Calculated properties

Q: What does GGA-PBEsol give for a manganese-on-iron substitution (next to 4 Fe and 4 Ni) in Fe$_6$Co$_2$PtNi in P4mm (8.33% Mn)?
A: The a-axis length is 2.744 Å, the length of lattice vector c is 15.33 Å, the mean distance between the dopant and its 8 nearest neighbours is 2.427 Å and the relative change in mean atomic volume is 0.097 %.